Calculations on the (101) facet of Ti₃Cu₄ in No. 139 (half a plane of Ti termination above Cu and Ti) with r²SCAN yield a local magnetic moment of the topmost Ti atoms of 1.20 μB.
Calculations on the (10-14) facet of Sr₂RhRuO₆ in No. 148 (half a plane of O termination above half a plane of O and Sr₂RhRuO₂) with r²SCAN yield a local magnetic moment of the topmost Ru atoms of 1.12 μB.
With r²SCAN, we obtain for the (010) surface of Sr2RhIrO6 in C2/m (ending in Sr2RhIrO6 over Sr2RhIrO6) a local magnetic moment of the topmost Rh atoms of 0.66 μB and a local magnetic moment of the topmost Ir atoms of 0.33 μB.
With r²SCAN, we obtain for the (100) facet of NiPt in No. 12 (Pt termination above Ni) a local magnetic moment of the topmost Pt atoms of 0.30 μB and a local magnetic moment of the topmost Ni atoms of 1.08 μB.
Calculations on the (001) facet of NiP₂O₆ in No. 15 (half a plane of O termination above half a plane of Ni, P, O, half a plane of O and O) with r2SCAN+U yield a local magnetic moment of the topmost Ni atoms of 1.63 μB.
Calculations on the (110) facet of Ti₂CrRh in No. 123 (Ti₂CrRh termination above Ti₂CrRh) with r²SCAN yield a local magnetic moment of the topmost Ti atoms of 0.17 μB and a local magnetic moment of the topmost Cr atoms of 3.10 μB.
Calculations on the (001) facet of VRh₂Zn in No. 47 (half a plane of Zn termination above Rh) with r²SCAN yield a local magnetic moment of the topmost V atoms of 0.92 μB.
With r2SCAN+U, we obtain for the (100) facet of YCrO₃ in No. 62 (2 O termination above Y) a local magnetic moment of the topmost Cr atoms of 2.27 μB.